According to GGA-PBEsol, the neutral niobium vacancy (V_Nb) in trigonal NbMo2 (space group P-3m1, no. 164) (27-atom simulation cell) has a density of electronic states g(E) within roughly 0.4 eV on either side of the Fermi level of 0.675 states/eV per atom.
According to GGA-PBE, a silver atom occupying a copper lattice site (Ag_Cu) (site 1 of 3) in triclinic AlCu (space group P-1, no. 2) (with 20% silver) has a density of electronic states g(E) within roughly 0.4 eV on either side of the Fermi level of 0.215 states/eV per atom.
According to GGA-PBEsol, a zinc atom occupying a germanium lattice site (Zn_Ge) (site 3 of 3) in hexagonal ordered Pd2Ge0.5Si0.5 (space group P-6, no. 174) (1 out of 6) has a density of electronic states g(E) within roughly 0.4 eV on either side of the Fermi level of 0.288 states/eV per atom.
According to LAK, a gold atom occupying a platinum lattice site (Au_Pt) in pyrite-type PtSb2 (space group Pa-3, no. 205) (1 out of 8) has a density of electronic states g(E) within roughly 0.4 eV on either side of the Fermi level of 0.205 states/eV per atom.
At the r²SCAN level, Pt substituting for Ni (site 2 of 4) in Fe2Ni3Zn (space group P4/mmm) (8.33% Pt) shows a density of electronic states g(E) within roughly 0.4 eV on either side of the Fermi level of 0.548 states/eV per atom, a spin polarization around the Fermi energy of -46.46 %, a total spin moment per cell of 28.46 Bohr magnetons and a highest spin moment of any atom of 2.974 Bohr magnetons.
At the LDA level, Nb4TaC2N3 (space group Pm) shows a density of electronic states g(E) within roughly 0.4 eV on either side of the Fermi level of 0.454 states/eV per atom.
At the GGA-PBE level, cubic FeCoTi2 (space group Fm-3m, no. 225) shows a density of electronic states g(E) within roughly 0.4 eV on either side of the Fermi level of 0.700 states/eV per atom, a spin polarization around the Fermi energy of 41.34 % and a highest spin moment of any atom of 0.837 Bohr magnetons.
According to WC, rhombohedral Ga13Ge2 (space group R-3m, no. 166) (remark: doubtful) has a density of electronic states g(E) within roughly 0.4 eV on either side of the Fermi level of 0.255 states/eV per atom.
At the GGA-PBEsol level, a nitrogen atom occupying a carbon lattice site (N_C) (next to 6 Nb) in trigonal TiNbAlC (space group P-3m1, no. 164) (with 25% nitrogen) shows a density of electronic states g(E) within roughly 0.4 eV on either side of the Fermi level of 0.359 states/eV per atom.
According to LDA, BaSrRhO4 (space group I4mm) has a density of electronic states g(E) within roughly 0.4 eV on either side of the Fermi level of 0.542 states/eV per atom, a spin polarization around the Fermi energy of -6.22 % and a highest spin moment of any atom of 0.155 Bohr magnetons.
At the r²SCAN level, the neutral silver vacancy (V_Ag) in cubic Ti6AgAu (space group Fm-3m, no. 225) (32-atom simulation cell) shows a density of electronic states g(E) within roughly 0.4 eV on either side of the Fermi level of 1.485 states/eV per atom.
According to LDA, Sn2MgO3 (space group Cmme) has a density of electronic states g(E) within roughly 0.4 eV on either side of the Fermi level of 0.061 states/eV per atom.
According to LDA, orthorhombic Zr4CrN5 (space group Immm, no. 71) (remark: doubtful: the run may have ended in a false, metastable or unconverged electronic or spin state) has a density of electronic states g(E) within roughly 0.4 eV on either side of the Fermi level of 0.615 states/eV per atom and a highest spin moment of any atom of 0.000 Bohr magnetons.
According to r²SCAN, a phosphorus atom occupying a germanium lattice site (P_Ge) in rhombohedral ordered Si0.875Ge0.125 (space group R3, no. 146) (1 out of 4) has a density of electronic states g(E) within roughly 0.4 eV on either side of the Fermi level of 0.152 states/eV per atom.
According to LAK, rhombohedral PdAu (space group R-3m, no. 166) (remark: doubtful) has a density of electronic states g(E) within roughly 0.4 eV on either side of the Fermi level of 0.583 states/eV per atom.
According to GGA-PBEsol, orthorhombic ordered Sn0.25Si0.25Ge0.5 (space group Pmn21, no. 31) has a density of electronic states g(E) within roughly 0.4 eV on either side of the Fermi level of 0.057 states/eV per atom.